## intermediate complex in the gas-phase addition reaction of OsO4 with BCl3 giving OsO3(BCl2O)Cl, singlet, with both the old and the new bonds
PW6B95-D3(BJ)//ωB97X-D3(BJ) results
remark: not checked against measurements
enthalpy minus the summed enthalpies of the isolated reactants, all at 298 K: 29.3 kJ/mol

## silylation intermediate (ZrF4 + SiHCl3 → Zr(SiCl3)F3 + HF, gas phase), singlet, whose only reacting bonds are the old Zr-F and the new H-F
PW6B95-D3(BJ)//ωB97X-D3(BJ) results
remark: not checked against measurements
enthalpy minus the summed enthalpies of the isolated reactants, all at 298 K: 162.4 kJ/mol

## the product complex of the gas-phase protolysis Rh(Me-amd)(CO)2 + HBr → RhBr(CO)2 + HMe-amd, singlet; HMe-amd: N,N'-dimethylacetamidine, Me-amd: N,N'-dimethylacetamidinate
r²SCAN-D4//ωB97X-D3(BJ) results
remark: not checked against measurements
enthalpy minus the summed enthalpies of the isolated reactants, all at 298 K: -149.3 kJ/mol

## entrance-channel complex of the protolysis In(CH3)3(g) + CH3CH(CH3)OH(g) → In(CH3CH(CH3)O)(CH3)2(g) + CH4(g), singlet
r²SCAN-D4//ωB97X-D3(BJ) results
remark: not checked against measurements
enthalpy minus the summed enthalpies of the isolated reactants, all at 298 K: -52.8 kJ/mol

## intermediate of the gas-phase ligand exchange Ir(Me-amd)(CO)2 + AlCl3 → IrCl(CO)2 + Al(Me-amd)Cl2, singlet, with both the old and the new bonds; Me-amd: N,N'-dimethylacetamidinate
ωB97M-V//ωB97X-D3(BJ) results
remark: not checked against measurements
enthalpy minus the summed enthalpies of the isolated reactants, all at 298 K: -166.8 kJ/mol

## reactant complex of the gas-phase protolysis Si(CH3)2(N(CH3)2)(OH) + H2O → Si(CH3)(N(CH3)2)(OH)2 + CH4, singlet
PW6B95-D3(BJ)//ωB97X-D3(BJ) results
remark: not checked against measurements
enthalpy minus the summed enthalpies of the isolated reactants, all at 298 K: -28.0 kJ/mol

## product complex of the gas-phase ligand exchange Mo(CH2CHCH2)Cp(CO)2 + SiH2I2 → MoCpI(CO)2 + SiH2ICH2CHCH2, singlet
ωB97M-V//ωB97X-D3(BJ) results
remark: not checked against measurements
enthalpy minus the summed enthalpies of the isolated reactants, all at 298 K: -26.4 kJ/mol

## the reactant complex of the gas-phase silylation Ru(CH2CHCH2)2(cod) + Si2H6 → Ru(CH2CHCH2)(SiH3)(cod) + SiH3CH2CHCH2, singlet; cod: 1,5-cyclooctadiene
ωB97M-V//ωB97X-D3(BJ) results
remark: not checked against measurements
enthalpy minus the summed enthalpies of the isolated reactants, all at 298 K: 35.8 kJ/mol

## reactant complex of the gas-phase abstraction Ru(acac)3 + CH3 → Ru(CH3C(O)CHC(CH2)O)(acac)2 + CH4, triplet; acac: acetylacetonate
PBE0-D3(BJ)//ωB97X-D3(BJ) results
remark: not checked against measurements
enthalpy minus the summed enthalpies of the isolated reactants, all at 298 K: -9.2 kJ/mol

## product complex of the gas-phase protolysis MgCp2 + HCl → MgCpCl + CpH, singlet
ωB97M-V//ωB97X-D3(BJ) results
remark: not checked against measurements
enthalpy minus the summed enthalpies of the isolated reactants, all at 298 K: -82.6 kJ/mol

## product complex (PC) for the abstraction RhH(PF3)4(g) + O(g) → Rh(PF3)4(g) + OH(g), triplet
PBE0-D3(BJ)//ωB97X-D3(BJ) results
remark: not checked against measurements
enthalpy minus the summed enthalpies of the isolated reactants, all at 298 K: -126.3 kJ/mol

## reactant complex of the gas-phase protolysis ScCp2Cl + HCl → ScCpCl2 + CpH, singlet
PBE0-D3(BJ)//ωB97X-D3(BJ) results
remark: not checked against measurements
enthalpy minus the summed enthalpies of the isolated reactants, all at 298 K: -44.5 kJ/mol

## reactant adduct of the vapor-phase abstraction step AlH(CH3)2 + Br → Al(CH3)2 + HBr, doublet
PW6B95-D3(BJ)//ωB97X-D3(BJ) results
remark: not checked against measurements
enthalpy minus the summed enthalpies of the isolated reactants, all at 298 K: -131.5 kJ/mol

## reactant complex of the gas-phase ligand exchange Al(CH3)2Cl + Al(N(CH3)2)3 → Al(N(CH3)2)(CH3)Cl + Al(N(CH3)2)2(CH3), singlet
r²SCAN-D4//ωB97X-D3(BJ) results
remark: not checked against measurements
enthalpy minus the summed enthalpies of the isolated reactants, all at 298 K: -176.3 kJ/mol

## reactant complex of the gas-phase protolysis MoCp2Cl2 + CH3OH → Mo(CH3O)Cp2Cl + HCl, singlet
ωB97M-V//ωB97X-D3(BJ) results
remark: not checked against measurements
enthalpy minus the summed enthalpies of the isolated reactants, all at 298 K: -41.4 kJ/mol

## intermediate of the gas-phase abstraction Ti(N(CH3)2)2Cl2 + H → Ti(N(CH3)2)2Cl + HCl, doublet, with both the old and the new bonds, off the path
r²SCAN-D4//ωB97X-D3(BJ) results
remark: not checked against measurements
enthalpy minus the summed enthalpies of the isolated reactants, all at 298 K: -6.1 kJ/mol